DFT results

La2LuO6Y [P21/c], (001) plane strained biaxially by +3%
functional: PBE
longest O–X distance (X = first-shell neighbor): 2.587 Å
lattice strain perpendicular to the (001) planes: -2.763 %

CdMgO6Sn2 [Pmn21], (001) plane strained biaxially by +1.5%
functional: PBEsol
longest O–X distance (X = first-shell neighbor): 2.408 Å
lattice strain perpendicular to the (001) planes: -1.317 %

Sr2HfTiO6 [Amm2]
functional: PBEsol
longest O–X distance (X = first-shell neighbor): 2.062 Å

ordered Zr0.25Ti0.75O2 [C2/m], under 12 GPa
functional: LDA
longest O–X distance (X = first-shell neighbor): 2.044 Å
relative volume change: -5.142 %

Ta2NbWO8 [Imm2], -0.8% biaxial strain in the (001) plane
functional: PBEsol
longest O–X distance (X = first-shell neighbor): 2.147 Å
lattice strain perpendicular to the (001) planes: 1.026 %

Ba3O9Ti2Zr [Cmmm]
functional: PBE
longest O–X distance (X = first-shell neighbor): 2.126 Å

TaNbO5 [Pm], +2% biaxial strain in the (001) plane
functional: PBEsol
longest O–X distance (X = first-shell neighbor): 2.137 Å
lattice strain perpendicular to the (001) planes: -1.225 %

AsGa3O12P2 [C2], (001) plane strained biaxially by -0.8%
functional: r2SCAN
longest O–X distance (X = first-shell neighbor): 1.841 Å
lattice strain perpendicular to the (001) planes: 0.401 %

GeO6Si2 [C222]
functional: PBEsol
remark: doubtful
longest O–X distance (X = first-shell neighbor): 1.731 Å

ordered Sn0.5Ge0.5O2 [Pnc2]
functional: r2SCAN
longest O–X distance (X = first-shell neighbor): 2.072 Å

ordered Cd0.5Zn0.5O [Cm], (001) plane strained biaxially by -0.75%
functional: PBE
longest O–X distance (X = first-shell neighbor): 2.257 Å
lattice strain perpendicular to the (001) planes: 0.872 %

trilithium vanadate [Pnma]
functional: r2SCAN
longest O–X distance (X = first-shell neighbor): 1.936 Å

MoO9W2 [Cmmm], -2% uniaxial deformation along [010]
functional: PBEsol
longest O–X distance (X = first-shell neighbor): 1.915 Å
average strain perpendicular to the loading direction: 0.281 %

LiMn2NaO4 [P2], -2% uniaxial deformation along [001]
functional: PBEsol
longest O–X distance (X = first-shell neighbor): 2.356 Å
average strain perpendicular to the loading direction: 0.495 %

SnSi3O8 [Cmmm], +1% biaxial strain in the (001) plane
functional: PBE
longest O–X distance (X = first-shell neighbor): 2.206 Å
lattice strain perpendicular to the (001) planes: -0.543 %

O9Pb3Ti2Zr [Pm], (001) plane strained biaxially by +1.2%
functional: PBEsol
longest O–X distance (X = first-shell neighbor): 2.223 Å
lattice strain perpendicular to the (001) planes: -0.944 %

Ag2GaAlO4 [C2/m], at 5 GPa
functional: PBEsol
longest O–X distance (X = first-shell neighbor): 1.983 Å
relative volume change: -3.085 %

KBiZr2O6 [Pmm2], at 5 GPa
functional: PBE
longest O–X distance (X = first-shell neighbor): 2.370 Å
relative volume change: -3.803 %

LaO6TaTi [Pna21], (001) plane strained biaxially by -0.75%
functional: PBE
longest O–X distance (X = first-shell neighbor): 2.153 Å
lattice strain perpendicular to the (001) planes: 0.459 %

Rb2TeO3 [C2/m], -2% biaxial strain in the (010) plane
functional: PBEsol
longest O–X distance (X = first-shell neighbor): 1.873 Å
lattice strain perpendicular to the (010) planes: 1.497 %

In2Au2O3S3 [C2], -1% biaxial strain in the (100) plane
functional: PBEsol
longest O–X distance (X = first-shell neighbor): 2.247 Å
lattice strain perpendicular to the (100) planes: 1.068 %

ordered Zr0.5Ti0.5O2 [C2/m], (010) plane strained biaxially by -0.75%
functional: PBEsol
longest O–X distance (X = first-shell neighbor): 2.187 Å
lattice strain perpendicular to the (010) planes: 0.578 %

InNbO2Te2 [P21], +1% uniaxial strain along [001]
functional: PBEsol
longest O–X distance (X = first-shell neighbor): 1.967 Å
average strain perpendicular to the loading direction: -0.177 %

iron(III) oxyfluoride [Pmn21], (001) plane strained biaxially by -3.6%
functional: r2SCAN
longest O–X distance (X = first-shell neighbor): 1.891 Å
lattice strain perpendicular to the (001) planes: 4.535 %